Computed values

According to MACE-MPA-0 (machine-learned potential), the (010) surface of Ti3VC2N2 (space group Cm) (7.4 Å film) has a specific surface energy of 2.83 J m⁻². At the HSE06 level, a neutral As(i) center in Sc5TiAs6 (space group C2/m) (periodic cell with 36 atoms) shows a density of states N(E) averaged over approximately E_F ± 0.4 eV of 0.269 states/eV per atom. According to EAM (force field), MgZrPtAg (space group F-43m) has a Voigt–Reuss–Hill shear modulus of 34.74 GPa, an E_VRH of 96.53 GPa, a single-crystal elastic constant C11 of 160.7 GPa, a single-crystal elastic constant C12 of 138.2 GPa, a single-crystal elastic constant C44 of 70.46 GPa and a ν_VRH of 0.390. According to r2SCAN, an Au-on-Te substitution in tellurium trioxide (TeO3) (space group R-3c, #167) (25% Au substitution) has a net spin magnetisation per cell of 1 μ_B and a largest local spin magnetic moment μ_spin of 0.125 μ_B.